Simulation summary

Calculations on an F atom (bonded to N; one of 3 alike) of intact adsorbed NF3 on fluorinated (001) surface of monoclinic HfO2 with a bridging F coverage of 7.6 nm⁻² (coverage 0.95 × 10¹⁴ cm⁻²) with r²SCAN ΔSCF on r²SCAN+rVV10 geometries (remark: not checked against measurements; one of several forms of this termination; the surface is metastable, as it has a lower form; at best metastable, as a reacted form is lower; less sure, as electrons probably drifted into a level that the hole pulls down) yield a F 1s binding energy shift relative to F bonded to N in gas-phase NF3 of -0.53 eV and a final-state contribution to the F 1s core-level shift relative to F bonded to N in gas-phase NF3 of -1.52 eV.
Calculations on an F atom (bonded to C) of intact adsorbed CF on Ru(0001) surface with a monolayer of hydrogen adsorbed at fcc hollow sites (coverage 0.99 × 10¹⁴ cm⁻²) with RPBE ΔSCF on r²SCAN+rVV10 geometries (remark: not checked against measurements; at best metastable, as a reacted form is lower; a bond of the surface opens) yield a F 1s BE shift (after adding the work function of the surface without adsorbates, reference: F attached to H in HF vapor) of -3.51 eV.
With r²SCAN ΔSCF on r²SCAN+rVV10 geometries, we obtain for an F atom (in C4F6; bonded to C; F-C 1.31 Å; one of 3 alike) of reacted hexafluorobutadiene (turned into C5H3F6 (with CH3 from the slab, on Si)) on α-cristobalite SiO2(101) with 4.9 Si-CH3 per nm² (coverage 0.61 per nm²) (remark: not checked against measurements; other products may be lower) a F 1s CLS relative to gas-phase C4F6 (F bonded to C, averaged over 6 atoms) of -1.06 eV, an initial-state contribution to the F 1s core-level shift relative to F bonded to C in gaseous C4F6, a mean over 6 such atoms of -0.33 eV and a final-state relaxation contribution to the F 1s core-level binding-energy shift vs. gaseous C4F6 (F bonded to C, mean over 6 such atoms) of -0.73 eV.